DFT results

Within HSE06, the scandium zirconium cobalt silicide ScZrCoSi2 (C2/m) (remark: doubtful: it includes the strain energy of another functional's geometry) is found to have an enthalpy of formation of -0.84 eV atom⁻¹.

Ag4Ge2S4TeSe (Cm) was studied in r2SCAN, where its enthalpy of formation equals -0.25 eV atom⁻¹.

the yttrium niobium oxide YNbO4 (I41/amd) was studied in SevenNet-0 (machine-learned potential), where its enthalpy of formation equals -3.04 eV atom⁻¹.

ZrPd5In4 (P4/mmm) was studied in MS-B86bl (remark: doubtful: it includes the strain energy of another functional's geometry), where its enthalpy of formation equals -0.58 eV atom⁻¹.

Within rev-vdW-DF2, InGa3Se3S (Pm) is found to have an enthalpy of formation of -0.56 eV atom⁻¹.

Within PBEsol, Sn2Ge2Si3C (Pm) is found to have an enthalpy of formation of 0.36 eV atom⁻¹.

the magnesium titanium carbide MgTi2C (R3m) was studied in r2SCAN, where its enthalpy of formation equals -0.57 eV atom⁻¹.

Within SG4, the rubidium silver gold selenide RbAgAu2Se2 (C2/m) is found to have an enthalpy of formation of -0.35 eV atom⁻¹.

Within HSE06, Ba3SrRh4Co4Sn8 (I4mm) is found to have an enthalpy of formation of -0.29 eV atom⁻¹.

Within SevenNet-0 (machine-learned potential), the Sr-Mg-Ag compound Sr2Mg5Ag5 (Pmmm) is found to have an enthalpy of formation of -0.25 eV atom⁻¹.

A freestanding sheet of zirconium tantalum selenide Zr3TaSe8 (C2/m) (1 layer) was studied in rVV10, where its enthalpy of formation equals -1.04 eV atom⁻¹.

Within r2SCAN, Hg4ZnSe2Te3 (R3m) is found to have an enthalpy of formation of -0.27 eV atom⁻¹.

the europium cobalt ruthenium silicide Eu2CoRu3Si4 (C222) was studied in r2SCAN, where its enthalpy of formation equals -0.77 eV atom⁻¹.

Ca2Mg2Ag5Au3In4 (Cm) was studied in r2SCAN, where its enthalpy of formation equals -0.35 eV atom⁻¹.

Within r²SCAN+D3(BJ), PdTa2S4Te2 (C2/m) is found to have an enthalpy of formation of -0.84 eV atom⁻¹.

Within r2SCAN, BaSrAgSbO6 (I-4) is found to have an enthalpy of formation of -1.90 eV atom⁻¹.

Within BEEF-vdW, the Ti-Rh-Zn compound TiRh5Zn2 (I4/mmm) (remark: doubtful: it includes the strain energy of another functional's geometry) is found to have an enthalpy of formation of -0.47 eV atom⁻¹.

Within rVV10+SOC, the Nb-Ir compound NbIr3 (P63/mmc) is found to have an enthalpy of formation of -0.59 eV atom⁻¹.

the Y-Rh-Zn compound YRh2Zn4 (P42/mnm) was studied in PET-OMat-S (machine-learned potential), where its enthalpy of formation equals -0.47 eV atom⁻¹.

Within PBEsol, PdCu5 (Cmmm) is found to have an enthalpy of formation of -0.06 eV atom⁻¹.

Within HSE06, the calcium carbide CaC6 (P63/mmc) is found to have an enthalpy of formation of -0.07 eV atom⁻¹.

the Hf-Ti-Fe-Ir compound HfTiFeIr (F-43m) was studied in OFR2 (remark: doubtful: it includes the strain energy of another functional's geometry), where its enthalpy of formation equals -0.66 eV atom⁻¹.

the W-Ag compound W5Ag3 (Immm) was studied in PBEsol, where its enthalpy of formation equals 0.60 eV atom⁻¹.

Within PBEsol, Ba2Zn3HgAl2Ge2 (C2) is found to have an enthalpy of formation of -0.38 eV atom⁻¹.

the palladium nickel platinum silicide Pd2Ni3PtSi4 (Amm2) was studied in LDA (remark: doubtful: it includes the strain energy of another functional's geometry), where its enthalpy of formation equals -0.56 eV atom⁻¹.

the lanthanum cobalt copper arsenide La2Co3CuAs4 (P-4m2) was studied in PBEsol, where its enthalpy of formation equals -0.79 eV atom⁻¹.

Within optB86b-vdW, Zr5Te6 (P-3m1) (remark: doubtful: it includes the strain energy of another functional's geometry) is found to have an enthalpy of formation of -0.93 eV atom⁻¹.

Within LDA, K2FeRuO6 (R3m) (remark: doubtful: it includes the strain energy of another functional's geometry) is found to have an enthalpy of formation of -1.75 eV atom⁻¹.

Within PBEsol, the Nb-Pt compound Nb4Pt5 (I4/mmm) is found to have an enthalpy of formation of -0.51 eV atom⁻¹.

Within PET-MAD-S 1.6 (machine-learned potential), ordered Hf0.4Zr0.6N (I4/mmm) is found to have an enthalpy of formation of -1.95 eV atom⁻¹.

MgCd3SeTe3 (P3m1) was studied in r²SCAN-L (remark: doubtful: it includes the strain energy of another functional's geometry), where its enthalpy of formation equals -0.68 eV atom⁻¹.

Within PBEsol, the Co-Cu-Al compound Co2CuAl3 (P4/mmm) is found to have an enthalpy of formation of -0.49 eV atom⁻¹.